{"formula": "TbFe8Al4", "sg": "I4/mmm", "case": "(111) surface", "xc": "r²SCAN", "specific surface energy [J/m^2]": 1.99}
{"formula": "LaPdIn", "sg": "P-62m", "case": "(20-21) surface", "xc": "r²SCAN", "specific surface energy [J/m^2]": 1.01}
{"formula": "Cu2CdSnTe3Se (100)", "sg": "Cm, no. 8", "xc": "r2SCAN+rVV10", "remark": "may be polar", "specific surface energy [J/m^2]": 0.50}
{"formula": "BaNb2O6 (112)", "sg": "C222_1, no. 20", "xc": "r²SCAN", "specific surface energy [J/m^2]": 1.00}
{"formula": "AgSn2Se3 (110)", "sg": "Immm, no. 71", "xc": "r2SCAN+rVV10", "specific surface energy [J/m^2]": 0.47}
{"formula": "Mg3WO6 (10-1)", "sg": "P2_1/c, no. 14", "xc": "r²SCAN", "specific surface energy [J/m^2]": 1.14}
{"formula": "Ca3UO6 (11-20)", "sg": "R-3, no. 148", "xc": "r²SCAN", "specific surface energy [J/m^2]": 1.03}
{"formula": "C2ONSF (103)", "sg": "Pca2_1, no. 29", "xc": "r2SCAN+rVV10", "specific surface energy [J/m^2]": 0.14}
{"formula": "Er2FeSi2", "sg": "C2/m", "case": "(20-1) surface", "xc": "r²SCAN", "specific surface energy [J/m^2]": 1.13}
{"formula": "HfZr2", "sg": "P6/mmm", "case": "(21-31) surface", "xc": "r²SCAN", "specific surface energy [J/m^2]": 2.09}
{"formula": "Sc3Cu3Sb4", "sg": "I-43d", "case": "(321) surface", "xc": "r²SCAN", "remark": "may be polar", "specific surface energy [J/m^2]": 1.02}
{"formula": "MgCu4In", "sg": "F-43m", "case": "(311) surface", "xc": "GGA-PBEsol", "specific surface energy [J/m^2]": 1.45}
{"formula": "Sc3RhO6", "sg": "R-3", "case": "(0001) surface", "xc": "r²SCAN", "specific surface energy [J/m^2]": 1.57}
{"formula": "alpha-Cu2As2O7 (001)", "xc": "r²SCAN", "specific surface energy [J/m^2]": 0.62}
{"formula": "Cu2SiSe3", "sg": "Cc", "case": "(021) surface", "xc": "r²SCAN", "remark": "may be polar", "specific surface energy [J/m^2]": 0.42}
{"formula": "Zr15TaO32 (111)", "sg": "I222, no. 23", "xc": "r²SCAN", "specific surface energy [J/m^2]": 1.26}